| crystal | space group | system | method | result |
|---|---|---|---|---|
| tetragonal ZnRu2Sc3 | P4/mmm | - | PET-OMat-S (machine-learned potential) | enthalpy of formation -0.5 eV atom⁻¹ |
| triclinic Sc2TeSe3 | P1 | -3% biaxial strain in the (010) plane | HSE06 | theoretical E_g^dir 1.113 eV |